Relaxed structures from a DFT study of the reaction N-H* + N-Ta(NH2)4* → (N)2Ta(NH2)3* + NH3 (condensation; following N-H* + TaCl5 → N-TaCl4* + HCl and then N-TaCl4* + NH3 → N-TaCl3(NH2)* + HCl and then N-TaCl3(NH2)* + NH3 → N-TaCl2(NH2)2* + HCl and then N-TaCl2(NH2)2* + NH3 → N-TaCl(NH2)3* + HCl and then N-TaCl(NH2)3* + NH3 → N-Ta(NH2)4* + HCl; the grafted Ta is bonded to one NH of the surface) on β-Si3N4(0001) with 6.0 NH2 and 6.0 NH per nm²

They can include metastable forms, forms that only their symmetry keeps from distorting, and reference structures, such as a clean host or a free molecule. Many lattices were held, and may come from another functional. Learned potentials proposed many of the starting structures, and made any amorphous part.

A slab (1 Cl, 50 H, 72 N, 45 Si and 1 Ta atoms), relaxed in r2SCAN+rVV10 with the first 60 atoms held:
169
Lattice="13.1581 0 0 -6.5791 11.3953 0 0 0 25" pbc="T T F"
H 10.907 0.976 6
H 6.859 1.361 6
H 1.971 1.461 6
H 4.328 4.775 6
H 0.28 5.159 6
H 8.55 5.26 6
H -2.251 8.573 6
H 6.859 8.958 6
H 1.971 9.058 6
H 4.546 1.866 6.36
H -0.657 2.727 6.36
H 9.268 3.005 6.359
H -2.033 5.664 6.36
H 5.922 6.525 6.36
H 2.69 6.803 6.359
H 4.546 9.463 6.36
H -0.657 10.323 6.36
H -3.89 10.602 6.359
N 8.772 0 7.197
Si 10.487 0.212 7.197
Si 7.731 1.378 7.197
Si 1.52 2.207 7.197
N -0.203 2.392 7.197
N 4.609 2.426 7.197
N 8.752 2.779 7.197
N 2.193 3.798 7.197
Si 3.908 4.011 7.197
Si 1.152 5.177 7.197
Si 8.099 6.006 7.197
N -1.97 6.225 7.197
N 6.376 6.19 7.197
N 2.173 6.577 7.197
N -4.386 7.597 7.197
Si -2.672 7.809 7.197
Si 7.731 8.975 7.197
Si 1.52 9.804 7.197
N -0.203 9.989 7.197
N 4.609 10.023 7.197
N -4.406 10.375 7.197
N 4.386 0 8.649
N 10.985 1.02 8.649
N 1.97 1.372 8.649
N 6.782 1.406 8.649
Si 5.059 1.591 8.649
Si -1.152 2.42 8.649
Si 9.251 3.586 8.649
N -2.193 3.798 8.649
N 4.406 4.818 8.649
N 0.203 5.205 8.649
N 8.549 5.171 8.649
Si -1.52 5.39 8.649
Si 5.427 6.218 8.649
Si 2.672 7.384 8.649
N 4.386 7.597 8.649
N -2.173 8.617 8.649
N 1.97 8.969 8.649
N 6.782 9.003 8.649
Si 5.059 9.188 8.649
Si -1.152 10.017 8.649
Si -3.908 11.183 8.649
N 8.771 -0.001 10.13
Si 10.491 0.202 10.102
Si 7.737 1.391 10.104
Si 1.505 2.207 10.103
N -0.22 2.392 10.095
N 4.618 2.413 10.096
N 8.76 2.792 10.094
N 2.192 3.798 10.132
Si 3.914 3.997 10.101
Si 1.158 5.187 10.102
Si 8.087 6.007 10.102
N -1.962 6.212 10.094
N 6.361 6.19 10.093
N 2.183 6.588 10.093
N -4.386 7.598 10.131
Si -2.664 7.798 10.103
Si 7.74 8.988 10.1
Si 1.504 9.806 10.097
N -0.22 9.988 10.095
N 4.616 10.011 10.094
N -4.4 10.391 10.095
Si 2.673 7.399 11.547
N 4.385 0.001 11.648
N 10.989 1.003 11.555
N 1.95 1.378 11.558
N 6.797 1.42 11.557
Si 5.08 1.587 11.559
Si -1.164 2.409 11.558
Si 9.245 3.6 11.557
N -2.194 3.799 11.647
N 4.408 4.804 11.554
N 0.215 5.223 11.557
N 8.533 5.175 11.554
Si -1.508 5.386 11.556
Si 5.42 6.204 11.553
N -2.17 8.6 11.557
N 1.953 8.97 11.55
N 6.794 9.015 11.553
Si 5.076 9.186 11.552
Si -1.166 10.005 11.557
Si -3.912 11.201 11.558
N 4.39 7.597 11.652
N -0.158 2.422 12.939
N 4.566 2.455 12.937
N 8.746 2.727 12.936
N 6.427 6.217 12.933
N -2.017 6.253 12.936
N 2.193 6.516 12.94
N -0.159 10.013 12.936
N 4.562 10.058 12.93
N -4.405 10.323 12.94
Si 10.474 0.239 13.023
Si 7.716 1.367 13.034
Si 1.536 2.211 13.022
Si 3.898 4.022 13.014
Si 1.139 5.158 13.02
Si 8.122 6.004 13.02
Si -2.677 7.827 13.027
Si 7.728 8.958 13.01
Si 1.532 9.825 12.998
N 8.771 0 13.173
N 2.193 3.802 13.18
N -4.387 7.597 13.182
H 4.156 1.822 13.625
H 9.493 2.692 13.631
H -0.506 3.084 13.634
H -2.423 5.619 13.627
H 2.989 6.393 13.574
H 6.082 6.885 13.621
H -3.637 10.26 13.612
H -0.509 10.663 13.641
H 4.222 9.429 13.651
H 1.787 7.894 14.151
N 10.891 1.125 14.435
N 6.737 1.29 14.433
N 2.105 1.382 14.424
N 4.337 4.944 14.413
N 0.146 5.117 14.43
N 8.677 5.175 14.427
N -2.26 8.73 14.43
N 1.973 8.887 14.399
N 6.717 8.911 14.429
H 1.819 0.421 14.549
H -0.513 5.878 14.536
H 11.863 1.33 14.615
H 6.043 1.993 14.631
H 8.366 4.225 14.578
H 5.323 5.119 14.553
H -1.296 8.957 14.636
H 6.134 9.729 14.563
H 7.081 0.814 15.255
H 10.394 0.811 15.264
H 2.043 1.907 15.286
H 3.894 4.632 15.269
H 0.672 4.989 15.287
H 8.661 5.716 15.281
H -2.745 8.465 15.276
H 7.26 8.733 15.267
H 4.7 8.203 15.553
N 4.133 8.499 16.343
Ta 2.25 9.112 16.299
Cl 0.021 9.96 16.838
N 2.818 10.908 17.005
H 4.694 8.437 17.186
H 3.778 11.127 17.236
N 1.692 7.526 17.37
H 8.762 0.142 17.478
H 2.308 6.767 17.62
H 0.813 7.473 17.865

A slab (52 H, 73 N, 45 Si and 1 Ta atoms), relaxed in r2SCAN+rVV10 with the first 60 atoms held:
171
Lattice="13.1581 0 0 -6.5791 11.3953 0 0 0 25" pbc="T T F"
H 10.907 0.976 6
H 6.859 1.361 6
H 1.971 1.461 6
H 4.328 4.775 6
H 0.28 5.159 6
H 8.55 5.26 6
H -2.251 8.573 6
H 6.859 8.958 6
H 1.971 9.058 6
H 4.546 1.866 6.36
H -0.657 2.727 6.36
H 9.268 3.005 6.359
H -2.033 5.664 6.36
H 5.922 6.525 6.36
H 2.69 6.803 6.359
H 4.546 9.463 6.36
H -0.657 10.323 6.36
H -3.89 10.602 6.359
N 8.772 0 7.197
Si 10.487 0.212 7.197
Si 7.731 1.378 7.197
Si 1.52 2.207 7.197
N -0.203 2.392 7.197
N 4.609 2.426 7.197
N 8.752 2.779 7.197
N 2.193 3.798 7.197
Si 3.908 4.011 7.197
Si 1.152 5.177 7.197
Si 8.099 6.006 7.197
N -1.97 6.225 7.197
N 6.376 6.19 7.197
N 2.173 6.577 7.197
N -4.386 7.597 7.197
Si -2.672 7.809 7.197
Si 7.731 8.975 7.197
Si 1.52 9.804 7.197
N -0.203 9.989 7.197
N 4.609 10.023 7.197
N -4.406 10.375 7.197
N 4.386 0 8.649
N 10.985 1.02 8.649
N 1.97 1.372 8.649
N 6.782 1.406 8.649
Si 5.059 1.591 8.649
Si -1.152 2.42 8.649
Si 9.251 3.586 8.649
N -2.193 3.798 8.649
N 4.406 4.818 8.649
N 0.203 5.205 8.649
N 8.549 5.171 8.649
Si -1.52 5.39 8.649
Si 5.427 6.218 8.649
Si 2.672 7.384 8.649
N 4.386 7.597 8.649
N -2.173 8.617 8.649
N 1.97 8.969 8.649
N 6.782 9.003 8.649
Si 5.059 9.188 8.649
Si -1.152 10.017 8.649
Si -3.908 11.183 8.649
N 8.772 -0.001 10.129
Si 10.492 0.201 10.103
Si 7.738 1.391 10.103
Si 1.505 2.208 10.102
N -0.22 2.391 10.095
N 4.618 2.414 10.095
N 8.76 2.792 10.094
N 2.192 3.799 10.132
Si 3.913 3.998 10.101
Si 1.158 5.188 10.102
Si 8.086 6.006 10.102
N -1.962 6.212 10.094
N 6.361 6.19 10.094
N 2.183 6.589 10.094
N -4.386 7.597 10.132
Si -2.664 7.797 10.101
Si 7.739 8.988 10.101
Si 1.505 9.805 10.099
N -0.219 9.988 10.092
N 4.617 10.01 10.096
N -4.4 10.391 10.096
Si -1.167 10.01 11.55
N 4.385 0.005 11.644
N 10.99 1.001 11.556
N 1.951 1.379 11.558
N 6.799 1.422 11.556
Si 5.081 1.591 11.558
Si -1.164 2.406 11.558
Si 9.244 3.599 11.558
N 10.964 3.796 11.646
N 4.409 4.803 11.554
N 0.214 5.223 11.557
N 8.532 5.174 11.556
Si -1.507 5.382 11.554
Si 5.418 6.205 11.554
Si 2.671 7.4 11.552
N -2.169 8.601 11.555
N 1.95 8.97 11.553
N 6.796 9.017 11.557
Si 5.076 9.185 11.556
Si -3.912 11.203 11.556
N 4.389 7.597 11.652
N -0.156 2.423 12.938
N 4.569 2.458 12.938
N 8.748 2.728 12.941
N -2.023 6.247 12.934
N 6.426 6.218 12.934
N 2.188 6.519 12.941
N -0.163 10.03 12.929
N 4.563 10.056 12.934
N -4.401 10.323 12.939
Si 10.478 0.237 13.028
Si 7.72 1.366 13.03
Si 1.537 2.212 13.02
Si 3.9 4.025 13.017
Si 1.141 5.159 13.02
Si 8.12 6.005 13.02
Si -2.682 7.821 13.015
Si 7.728 8.962 13.016
Si 1.529 9.823 13.003
N 8.773 -0.001 13.173
N 2.195 3.802 13.182
N -4.386 7.598 13.185
H 4.164 1.825 13.628
H 9.504 2.675 13.627
H -0.505 3.084 13.633
H -2.442 5.614 13.617
H 2.974 6.418 13.589
H 6.082 6.891 13.619
H -3.645 10.283 13.624
H -0.497 10.725 13.599
H 4.251 9.432 13.672
H 1.73 7.922 14.246
N 10.895 1.13 14.435
N 6.731 1.273 14.429
N 2.103 1.382 14.427
N 4.336 4.946 14.416
N 0.144 5.11 14.428
N 8.679 5.177 14.427
N -2.21 8.713 14.424
N 1.922 8.919 14.432
N 6.729 8.902 14.434
H -0.528 5.86 14.528
H -1.211 8.867 14.504
H 1.785 0.431 14.561
H 11.872 1.333 14.59
H 6.07 2.003 14.641
H 8.382 4.22 14.564
H 5.319 5.131 14.562
H 6.122 9.693 14.606
H 7.118 0.818 15.248
H 10.438 0.778 15.275
H 2.027 1.92 15.281
H 3.882 4.653 15.272
H 0.664 4.984 15.289
H 8.629 5.71 15.285
H -2.583 8.33 15.285
H 7.253 8.673 15.27
H 4.653 8.25 15.677
H -0.386 10.152 16.069
Ta 2.221 9.326 16.318
N 4.151 8.711 16.429
N 0.426 10.238 16.67
N 2.942 11.085 17.04
H 4.783 8.813 17.214
H 8.94 0.442 17.383
H 3.892 11.192 17.369
N 1.684 7.792 17.47
H 0.158 10.771 17.489
H 2.337 7.107 17.819
H 0.79 7.73 17.934

A slab (52 H, 73 N, 45 Si and 1 Ta atoms), relaxed in r2SCAN+rVV10 with the first 60 atoms held:
171
Lattice="13.1581 0 0 -6.5791 11.3953 0 0 0 25" pbc="T T F"
H 10.907 0.976 6
H 6.859 1.361 6
H 1.971 1.461 6
H 4.328 4.775 6
H 0.28 5.159 6
H 8.55 5.26 6
H -2.251 8.573 6
H 6.859 8.958 6
H 1.971 9.058 6
H 4.546 1.866 6.36
H -0.657 2.727 6.36
H 9.268 3.005 6.359
H -2.033 5.664 6.36
H 5.922 6.525 6.36
H 2.69 6.803 6.359
H 4.546 9.463 6.36
H -0.657 10.323 6.36
H -3.89 10.602 6.359
N 8.772 0 7.197
Si 10.487 0.212 7.197
Si 7.731 1.378 7.197
Si 1.52 2.207 7.197
N -0.203 2.392 7.197
N 4.609 2.426 7.197
N 8.752 2.779 7.197
N 2.193 3.798 7.197
Si 3.908 4.011 7.197
Si 1.152 5.177 7.197
Si 8.099 6.006 7.197
N -1.97 6.225 7.197
N 6.376 6.19 7.197
N 2.173 6.577 7.197
N -4.386 7.597 7.197
Si -2.672 7.809 7.197
Si 7.731 8.975 7.197
Si 1.52 9.804 7.197
N -0.203 9.989 7.197
N 4.609 10.023 7.197
N -4.406 10.375 7.197
N 4.386 0 8.649
N 10.985 1.02 8.649
N 1.97 1.372 8.649
N 6.782 1.406 8.649
Si 5.059 1.591 8.649
Si -1.152 2.42 8.649
Si 9.251 3.586 8.649
N -2.193 3.798 8.649
N 4.406 4.818 8.649
N 0.203 5.205 8.649
N 8.549 5.171 8.649
Si -1.52 5.39 8.649
Si 5.427 6.218 8.649
Si 2.672 7.384 8.649
N 4.386 7.597 8.649
N -2.173 8.617 8.649
N 1.97 8.969 8.649
N 6.782 9.003 8.649
Si 5.059 9.188 8.649
Si -1.152 10.017 8.649
Si -3.908 11.183 8.649
N 8.772 -0.001 10.129
Si 10.493 0.201 10.102
Si 7.738 1.391 10.104
Si 1.505 2.208 10.102
N -0.219 2.393 10.094
N 4.619 2.414 10.096
N 8.76 2.792 10.095
N 2.193 3.798 10.132
Si 3.914 3.998 10.102
Si 1.159 5.188 10.102
Si 8.086 6.005 10.103
N -1.962 6.212 10.094
N 6.361 6.189 10.094
N 2.182 6.589 10.093
N -4.387 7.597 10.133
Si -2.666 7.798 10.101
Si 7.739 8.988 10.101
Si 1.505 9.805 10.1
N -0.219 9.988 10.093
N 4.618 10.01 10.095
N -4.401 10.391 10.095
N 4.384 0.005 11.642
N 10.995 1 11.556
N 1.949 1.378 11.558
N 6.798 1.422 11.558
Si 5.081 1.59 11.558
Si -1.162 2.409 11.556
Si 9.245 3.6 11.559
N -2.193 3.798 11.645
N 4.412 4.8 11.556
N 0.216 5.224 11.557
N 8.53 5.174 11.558
Si -1.506 5.384 11.555
Si 5.418 6.203 11.555
Si 2.671 7.4 11.55
N 4.388 7.594 11.645
N -2.171 8.602 11.554
N 1.948 8.969 11.554
N 6.796 9.018 11.557
Si 5.075 9.181 11.553
Si -1.169 10.009 11.55
Si -3.912 11.203 11.555
N -0.156 2.431 12.938
N 4.574 2.455 12.942
N 8.755 2.723 12.942
N -2.021 6.249 12.933
N 6.424 6.223 12.936
N 2.193 6.519 12.941
N -0.165 10.028 12.926
N 4.554 10.044 12.932
N -4.396 10.322 12.938
Si 10.477 0.227 13.019
Si 7.722 1.363 13.029
Si 1.538 2.213 13.02
Si 3.903 4.022 13.02
Si 1.145 5.161 13.02
Si 8.118 6.007 13.022
Si -2.681 7.823 13.017
Si 7.729 8.962 13.015
Si 1.525 9.822 13.007
N 2.197 3.802 13.182
N -4.387 7.599 13.186
N 2.196 11.394 13.165
H 4.174 1.822 13.636
H 9.505 2.679 13.634
H -0.496 3.108 13.623
H -2.431 5.617 13.622
H 2.982 6.411 13.585
H 6.074 6.886 13.626
H -3.637 10.276 13.619
H -0.511 10.691 13.621
H 4.205 9.417 13.652
H 1.779 7.92 14.216
N 10.932 1.109 14.432
N 6.749 1.263 14.446
N 2.098 1.379 14.426
N 4.335 4.942 14.417
N 0.148 5.113 14.429
N 8.676 5.176 14.428
N -2.217 8.708 14.431
N 1.933 8.92 14.427
N 6.725 8.934 14.435
H 11.918 1.327 14.504
H -0.509 5.874 14.542
H 6.136 9.752 14.549
H 1.789 0.425 14.551
H 6.104 2.014 14.648
H 8.377 4.22 14.565
H 5.316 5.132 14.575
H -1.218 8.825 14.555
H 10.612 0.631 15.268
H 7.261 0.951 15.267
H 2.019 1.911 15.283
H 3.86 4.682 15.271
H 0.675 4.973 15.284
H 8.63 5.711 15.285
H -2.618 8.321 15.278
H 7.267 8.772 15.277
H 4.696 8.952 15.938
Ta 2.048 9.266 16.348
N 4.054 9.492 16.513
H -0.616 9.727 16.466
N 0.093 9.153 16.913
H 9.318 0.43 17.023
N 1.949 11.197 16.956
H 4.564 9.864 17.305
N 2.197 7.548 17.374
H 7.764 0.148 17.52
H 1.395 7.034 17.713
H 3.051 7.212 17.793
H -0.242 8.895 17.833

A slab (52 H, 73 N, 45 Si and 1 Ta atoms), relaxed in r2SCAN+rVV10 with the first 60 atoms held:
171
Lattice="13.1581 0 0 -6.5791 11.3953 0 0 0 25" pbc="T T F"
H 10.907 0.976 6
H 6.859 1.361 6
H 1.971 1.461 6
H 4.328 4.775 6
H 0.28 5.159 6
H 8.55 5.26 6
H -2.251 8.573 6
H 6.859 8.958 6
H 1.971 9.058 6
H 4.546 1.866 6.36
H -0.657 2.727 6.36
H 9.268 3.005 6.359
H -2.033 5.664 6.36
H 5.922 6.525 6.36
H 2.69 6.803 6.359
H 4.546 9.463 6.36
H -0.657 10.323 6.36
H -3.89 10.602 6.359
N 8.772 0 7.197
Si 10.487 0.212 7.197
Si 7.731 1.378 7.197
Si 1.52 2.207 7.197
N -0.203 2.392 7.197
N 4.609 2.426 7.197
N 8.752 2.779 7.197
N 2.193 3.798 7.197
Si 3.908 4.011 7.197
Si 1.152 5.177 7.197
Si 8.099 6.006 7.197
N -1.97 6.225 7.197
N 6.376 6.19 7.197
N 2.173 6.577 7.197
N -4.386 7.597 7.197
Si -2.672 7.809 7.197
Si 7.731 8.975 7.197
Si 1.52 9.804 7.197
N -0.203 9.989 7.197
N 4.609 10.023 7.197
N -4.406 10.375 7.197
N 4.386 0 8.649
N 10.985 1.02 8.649
N 1.97 1.372 8.649
N 6.782 1.406 8.649
Si 5.059 1.591 8.649
Si -1.152 2.42 8.649
Si 9.251 3.586 8.649
N -2.193 3.798 8.649
N 4.406 4.818 8.649
N 0.203 5.205 8.649
N 8.549 5.171 8.649
Si -1.52 5.39 8.649
Si 5.427 6.218 8.649
Si 2.672 7.384 8.649
N 4.386 7.597 8.649
N -2.173 8.617 8.649
N 1.97 8.969 8.649
N 6.782 9.003 8.649
Si 5.059 9.188 8.649
Si -1.152 10.017 8.649
Si -3.908 11.183 8.649
Si 10.492 0.2 10.102
Si 7.739 1.389 10.1
Si 1.505 2.207 10.103
N -0.219 2.392 10.096
N 4.616 2.414 10.095
N 8.759 2.791 10.093
N 2.193 3.798 10.133
Si 3.913 3.998 10.1
Si 1.158 5.188 10.103
Si 8.087 6.007 10.101
N -1.961 6.211 10.095
N 6.361 6.19 10.094
N 2.183 6.589 10.094
N -4.385 7.597 10.131
Si -2.664 7.797 10.102
Si 7.739 8.987 10.102
Si 1.505 9.804 10.101
N -0.219 9.988 10.093
N 4.618 10.01 10.097
N -4.401 10.39 10.095
N 2.193 11.394 10.128
N 4.382 0 11.642
N 10.989 1.002 11.554
N 1.949 1.376 11.558
N 6.794 1.418 11.551
Si 5.077 1.584 11.554
Si -1.164 2.406 11.559
Si 9.245 3.6 11.554
N 10.964 3.797 11.647
N 4.412 4.802 11.555
N 0.216 5.218 11.558
N 8.534 5.175 11.554
Si -1.506 5.384 11.556
Si 5.421 6.207 11.555
Si 2.673 7.402 11.55
N -2.168 8.6 11.556
N 1.95 8.97 11.555
N 6.798 9.013 11.558
Si 5.079 9.187 11.559
Si -1.166 10.007 11.553
Si -3.915 11.199 11.557
N 4.391 7.598 11.653
N -0.16 2.417 12.942
N 4.57 2.447 12.939
N 8.745 2.727 12.934
N -2.015 6.25 12.938
N 6.426 6.215 12.937
N 2.193 6.508 12.933
N -0.161 10.028 12.928
N 4.578 10.062 12.941
N -4.406 10.324 12.942
Si 10.475 0.233 13.021
Si 7.72 1.361 13.015
Si 1.534 2.205 13.023
Si 3.901 4.014 13.009
Si 1.144 5.152 13.019
Si 8.123 6.007 13.017
Si -2.676 7.824 13.021
Si 7.725 8.959 13.022
Si 1.53 9.82 13.014
N 2.198 3.794 13.182
N -4.382 7.597 13.182
N 2.195 11.394 13.159
H 4.161 1.814 13.627
H 9.505 2.674 13.615
H -0.509 3.076 13.639
H -2.433 5.617 13.622
H 2.968 6.425 13.592
H 6.093 6.904 13.615
H -3.645 10.275 13.621
H -0.506 10.69 13.624
H 4.266 9.44 13.683
H 1.688 7.912 14.185
N 10.864 1.148 14.431
N 6.749 1.272 14.437
N 2.098 1.376 14.431
N 4.366 4.908 14.428
N 0.156 5.114 14.436
N 8.682 5.173 14.422
N -2.232 8.724 14.427
N 1.934 8.891 14.414
N 6.732 8.865 14.433
H 5.364 5.076 14.506
H -0.516 5.867 14.526
H 1.787 0.422 14.557
H 6.113 2.032 14.631
H 8.385 4.216 14.554
H -1.248 8.911 14.575
H 6.068 9.598 14.642
H 11.833 1.328 14.653
H 10.323 0.87 15.242
H 7.288 0.993 15.25
H 2.007 1.91 15.286
H 4.013 4.468 15.272
H 0.702 5.024 15.286
H 8.637 5.704 15.282
H -2.669 8.403 15.281
H 7.23 8.577 15.265
H 3.674 6.687 15.752
Ta 2.389 9.003 16.315
N 3.133 7.145 16.486
N 4.228 9.766 16.656
H 4.476 10.744 16.725
H 5.009 9.187 16.924
N 1.776 10.878 16.863
H 0.782 11.083 16.915
H 3.204 6.599 17.335
H 8.83 0.07 17.537
N 0.928 8.342 17.54
H 0.679 7.368 17.648
H 0.433 8.91 18.211

A slab (52 H, 73 N, 45 Si and 1 Ta atoms), relaxed in r2SCAN+rVV10 with the first 60 atoms held:
171
Lattice="13.1581 0 0 -6.5791 11.3953 0 0 0 25" pbc="T T F"
H 10.907 0.976 6
H 6.859 1.361 6
H 1.971 1.461 6
H 4.328 4.775 6
H 0.28 5.159 6
H 8.55 5.26 6
H -2.251 8.573 6
H 6.859 8.958 6
H 1.971 9.058 6
H 4.546 1.866 6.36
H -0.657 2.727 6.36
H 9.268 3.005 6.359
H -2.033 5.664 6.36
H 5.922 6.525 6.36
H 2.69 6.803 6.359
H 4.546 9.463 6.36
H -0.657 10.323 6.36
H -3.89 10.602 6.359
N 8.772 0 7.197
Si 10.487 0.212 7.197
Si 7.731 1.378 7.197
Si 1.52 2.207 7.197
N -0.203 2.392 7.197
N 4.609 2.426 7.197
N 8.752 2.779 7.197
N 2.193 3.798 7.197
Si 3.908 4.011 7.197
Si 1.152 5.177 7.197
Si 8.099 6.006 7.197
N -1.97 6.225 7.197
N 6.376 6.19 7.197
N 2.173 6.577 7.197
N -4.386 7.597 7.197
Si -2.672 7.809 7.197
Si 7.731 8.975 7.197
Si 1.52 9.804 7.197
N -0.203 9.989 7.197
N 4.609 10.023 7.197
N -4.406 10.375 7.197
N 4.386 0 8.649
N 10.985 1.02 8.649
N 1.97 1.372 8.649
N 6.782 1.406 8.649
Si 5.059 1.591 8.649
Si -1.152 2.42 8.649
Si 9.251 3.586 8.649
N -2.193 3.798 8.649
N 4.406 4.818 8.649
N 0.203 5.205 8.649
N 8.549 5.171 8.649
Si -1.52 5.39 8.649
Si 5.427 6.218 8.649
Si 2.672 7.384 8.649
N 4.386 7.597 8.649
N -2.173 8.617 8.649
N 1.97 8.969 8.649
N 6.782 9.003 8.649
Si 5.059 9.188 8.649
Si -1.152 10.017 8.649
Si -3.908 11.183 8.649
Si 10.492 0.201 10.102
Si 7.738 1.391 10.104
Si 1.505 2.208 10.102
N -0.219 2.392 10.095
N 4.618 2.413 10.095
N 8.76 2.792 10.094
N 2.192 3.798 10.132
Si 3.914 3.997 10.101
Si 1.158 5.188 10.102
Si 8.086 6.006 10.102
N -1.962 6.212 10.094
N 6.361 6.191 10.094
N 2.183 6.589 10.093
N -4.386 7.597 10.133
Si -2.665 7.797 10.101
Si 7.739 8.988 10.101
Si 1.505 9.805 10.099
N -0.22 9.988 10.093
N 4.617 10.01 10.095
N -4.399 10.391 10.096
N 2.193 11.394 10.129
N 4.385 0.004 11.645
N 10.991 1.001 11.555
N 1.95 1.378 11.557
N 6.799 1.422 11.557
Si 5.082 1.59 11.558
Si -1.164 2.407 11.557
Si 9.244 3.599 11.558
N 10.964 3.797 11.645
N 4.41 4.802 11.554
N 0.215 5.225 11.557
N 8.532 5.175 11.557
Si -1.507 5.383 11.554
Si 5.418 6.205 11.554
Si 2.671 7.4 11.55
N 4.389 7.597 11.649
N -2.169 8.601 11.556
N 1.948 8.969 11.554
N 6.796 9.018 11.557
Si 5.075 9.185 11.554
Si -1.167 10.009 11.551
Si -3.912 11.202 11.557
N -0.155 2.427 12.936
N 4.568 2.457 12.937
N 8.748 2.728 12.94
N -2.025 6.247 12.934
N 6.425 6.221 12.934
N 2.194 6.517 12.941
N -0.164 10.028 12.932
N 4.557 10.052 12.932
N -4.4 10.322 12.94
Si 10.475 0.237 13.025
Si 7.719 1.366 13.033
Si 1.538 2.213 13.02
Si 3.901 4.023 13.017
Si 1.143 5.16 13.02
Si 8.118 6.005 13.021
Si -2.683 7.821 13.016
Si 7.726 8.962 13.017
Si 1.529 9.823 13.006
N 8.771 0 13.17
N 2.196 3.803 13.182
N -4.388 7.598 13.189
H 4.168 1.824 13.63
H 9.501 2.678 13.63
H -0.503 3.092 13.629
H -2.441 5.613 13.618
H 2.987 6.404 13.581
H 6.079 6.891 13.62
H 4.207 9.42 13.647
H -3.643 10.279 13.623
H -0.5 10.719 13.604
H 1.797 7.912 14.207
N 10.905 1.127 14.43
N 6.739 1.28 14.433
N 2.1 1.38 14.426
N 4.337 4.944 14.413
N 0.145 5.114 14.427
N 8.675 5.175 14.428
N -2.21 8.713 14.425
N 1.946 8.913 14.421
N 6.718 8.911 14.432
H -0.523 5.867 14.529
H -1.212 8.871 14.501
H 1.786 0.427 14.552
H 11.885 1.336 14.563
H 8.375 4.219 14.564
H 5.318 5.137 14.564
H 6.113 9.712 14.572
H 6.067 1.997 14.653
H 7.082 0.765 15.237
H 10.481 0.742 15.273
H 2.016 1.913 15.282
H 3.871 4.677 15.27
H 0.664 4.984 15.288
H 8.622 5.709 15.286
H -2.579 8.323 15.285
H 7.245 8.719 15.276
H 4.655 8.207 15.706
H -0.401 10.082 16.191
Ta 2.211 9.258 16.325
N 4.038 8.398 16.49
N 0.471 10.28 16.67
N 3.036 10.985 16.988
H 9.078 0.405 17.251
H 4.544 8.199 17.345
H 3.97 11.033 17.371
N 1.541 7.788 17.503
H 0.257 10.841 17.486
H 2.102 6.992 17.77
H 0.676 7.826 18.019
